Calculated properties

F in an interstitial position in stibnite antimony(III) sulfide was studied in HSE06 (remark: a lower state may be missing; an unsure finite-size correction; the guest may have taken a host atom's site; this method missed its lab check), where its (5+/3+) defect level above the top of the valence band equals 0.49 eV and its (5+/3+) defect level below the bottom of the conduction band equals 1.34 eV.
Within r²SCAN, a Ga vacancy defect in cubic gallium(III) antimonide (ground-state configuration in each charge state) (remark: not checked against measurements) is found to have a (2−/3−) defect level above the top of the valence band of 0.30 eV, a pressure coefficient of the energy separation from the VBM up to the (-2/-3) level of 10 meV/GPa and a d[EC − ε(-2/-3)]/dP of 131 meV/GPa.
Within HSE06, a Fe atom occupying a Ga lattice site complexed with a Si atom occupying a Ga lattice site in hexagonal gallium(III) nitride (ground-state configuration in each charge state) (remark: not checked against measurements) is found to have a (+/0) defect level above the top of the valence band of 2.17 eV, a pressure coefficient of the energy separation from the VBM up to the (+1/0) level of 8 meV/GPa and a d[EC − ε(+1/0)]/dP of 30 meV/GPa.
Within r²SCAN, an In substitutional complexed with a Pt substitutional in diamond cubic elemental silicon (space group Fd-3m) (ground-state configuration in each charge state) (remark: the spin is unsure) is found to have a (0/−) defect level above the top of the valence band of 0.58 eV, a pressure coefficient of the energy separation from the VBM up to the (0/-1) level of -5 meV/GPa and a d[EC − ε(0/-1)]/dP of -12 meV/GPa.